{"formula": "neutral Si atom interacting with a neutral Hg atom in vacuum", "case": "pair potential normalized to the Coulomb repulsion of the bare nuclei, lowest electronic state obtained", "xc": "scalar-relativistic r2SCAN", "remark": "not checked against measurements", "screening function at r = 0.25 Å": 0.162, "screening function at r = 0.3 Å": 0.124, "screening function at r = 0.35 Å": 0.0978, "screening function at r = 0.4 Å": 0.0779, "screening function at r = 0.45 Å": 0.0624, "screening function at r = 0.5 Å": 0.0503}
{"formula": "neutral Ni atom interacting with a neutral Ag atom in vacuum", "case": "pair potential normalized to the Coulomb repulsion of the bare nuclei, lowest electronic state obtained", "xc": "scalar-relativistic r2SCAN", "remark": "not checked against measurements", "screening function at r = 2.2 Å": -0.000188}
{"formula": "neutral Ca atom interacting with a neutral Kr atom in vacuum", "case": "pair potential normalized to the Coulomb repulsion of the bare nuclei, lowest electronic state obtained", "xc": "scalar-relativistic r2SCAN", "remark": "not checked against measurements", "screening function at r = 0.25 Å": 0.190, "screening function at r = 0.3 Å": 0.149, "screening function at r = 0.35 Å": 0.120, "screening function at r = 0.4 Å": 0.0984, "screening function at r = 0.45 Å": 0.0782, "screening function at r = 0.5 Å": 0.0629}
{"formula": "neutral I atom interacting with a neutral Cs atom in vacuum", "case": "pair potential normalized to the Coulomb repulsion of the bare nuclei, lowest electronic state obtained", "xc": "scalar-relativistic r2SCAN", "remark": "not checked against measurements", "screening function at r = 1.4 Å": 0.00287, "screening function at r = 1.5 Å": 0.00222, "screening function at r = 1.6 Å": 0.00171, "screening function at r = 1.8 Å": 0.00102, "screening function at r = 2 Å": 0.000548, "screening function at r = 2.2 Å": 0.000234}